Computed values

Q: What does SG4 give for the (010) face of orthorhombic ZrCoSi in Pnma (7.6 Å slab)?
A: The WF is 4.15 eV.

Q: What does MS1 give for a (11-20) film of RuAgCu2 (about 8 Å thick) (remark: doubtful)?
A: The WF is 4.26 eV.

Q: What does MS1 give for the (110) surface of Ti2Pd2InBi in I-42d (6.6 Å film)?
A: The WF is 4.05 eV.

Q: What does optPBE-vdW give for the (110) face of tetragonal V3Mn2Co in P4/mmm (4.0 Å slab)?
A: The WF is 4.76 eV.

Q: What does MVS give for the (010) face of orthorhombic IrPdSi2 in Pmc21 (12.1 Å slab) (remark: doubtful)?
A: The WF is 4.31 eV.

As measured, Mn (I-43m) has a work function of 3.83 eV (average of many determinations).
Task: estimate the SCAN+rVV10 result for the (111) face of cubic Mn (manganese) in Pm-3n (6.6 Å slab) (remark: doubtful).
Answer: WF 3.68 eV

Q: What does r²SCAN give for the (010) face of monoclinic Hf2NiGe2 in C2/m (7.8 Å slab)?
A: The WF is 4.39 eV.

Q: What does optPBE-vdW give for the (11-20) face of hexagonal Zr2PtPdGa2 in P-6m2 (4.5 Å slab)?
A: The WF is 4.57 eV.